Calculations on interstitial H (charge -1; 4.8 Å into the Al0.25Ga0.75As from the interface; nearest its centre are H at 0.0 Å, Al at 1.7 Å and Ga at 2.5 Å) in a stack of epitaxial Al₀.₂₅Ga₀.₇₅As on GaAs(001) with no misfit strain relaxation with PBEsol on HSE06 geometries (remark: atoms' shifts narrowly missed their lab check; one small model of the interface; the alloy is an ordered stand-in) yield an initial-state ΔBE(Ga 2p) due to the defect (avg. of 4 atoms, 4.6 Å from defect center) of -0.20 eV and a defect-induced initial-state Ga 2p CLS of a single atom at 4.7 Å from the centre of the defect of -0.18 eV.